* La-Pd-Ga compound La3Pd4Ga4 (Immm, #71): r2SCAN meta-GGA elastic Debye temperature 168.3 K
* Cu2HgIn2S5 (copper mercury indium sulfide) (Cm, #8), (010)-oriented surface, 5.9-Å-thick slab: HSE06 hybrid DFT calculated smallest direct gap 0.640 eV
* Nb-Cr-Mn compound Nb2CrMn (Fm-3m, #225), (110)-oriented surface, 8.6-Å-thick slab: DFT (PBEsol) magnetic moment 0.34 μB per atom
* SrBi2Al2O7 (R32), Ge substituting for Al, 1 in 8: DFT (PBEsol) (remark: doubtful) net spin moment of the cell 0.500 μB, largest spin moment on one atom 0.011 μB
* Ba3SiO (Pnma), (001) surface, 14.8 Å film: HSE06 hybrid DFT electron affinity 1.28 eV
* CdInSbS (R3m): r2SCAN meta-GGA lattice constant a 4.444 Å, lattice constant c 21.37 Å, density 5.193 g/cm³, mean distance to the nearest neighbour 2.628 Å, shortest distance between two atoms 2.537 Å
* Mg-La-Rh-Ag compound Mg4La2RhAg (Amm2, #38), Ca-on-La substitution (13-fold site), site fraction 1/8: DFT (PBEsol) density of states within about 0.4 eV of the Fermi level 0.603 states/eV per atom
* Tl3In2I5 (thallium indium iodide) (C2/m, #12), (110)-oriented surface, 9.2-Å-thick slab: MS-B86bl (remark: doubtful: it includes the strain energy of another functional's geometry) surface energy 0.06 J/m²
* SrPb2F6 (strontium lead fluoride) (Immm, #71): HLE16 calculated band gap 6.38 eV
* IrRh3 (Pm-3m), (111) surface, 10.9 Å film: r2SCAN meta-GGA work function 5.24 eV
* Cu3AsSe4 (I-42m): HSE06 hybrid DFT density of states within about 0.4 eV of the Fermi level 0.045 states/eV per atom
* Ta-Nb-W-Co compound TaNbW2Co12 (P3m1, #156), neutral Ta-on-Co antisite defect (next to 8 Co, 1 Nb and 3 W), simulation box of 48 atoms: r2SCAN meta-GGA density of states within about 0.4 eV of the Fermi level 0.648 states/eV per atom, spin polarisation near the Fermi level -14.63 %, net spin moment of the cell 17.39 μB, largest spin moment on one atom 0.899 μB
* osmium(IV) chloride (Cmmm, #65), neutral Cl vacancy defect (1-fold site), osmium-rich, 30 atoms/cell: HSE06+D3(BJ) (remark: doubtful: it includes the strain energy of another functional's geometry) formation energy 1.45 eV
* Y2Ge3 (yttrium germanide) (Immm, #71), (001)-oriented surface, 4.2-Å-thick slab: DFT (PBEsol) density of states within about 0.2 eV of the Fermi level 1.065 states/eV per atom
* Ba3SnO (barium tin oxide) (Imma, #74), P-on-O substitution, 12.5% P substitution: DFT (PBEsol) lattice constant a 7.696 Å, lattice constant b 10.93 Å, lattice constant c 7.745 Å, mean distance from the doped site to its 6 nearest neighbours 2.947 Å, change in volume per atom 4.059 %
* Fe11Si (iron silicide) (Cmmm, #65), (010)-oriented surface, 5.9-Å-thick slab: r2SCAN meta-GGA density of states within about 0.2 eV of the Fermi level 0.783 states/eV per atom, spin polarisation near the Fermi level -60.03 %, largest spin moment on one atom 3.012 μB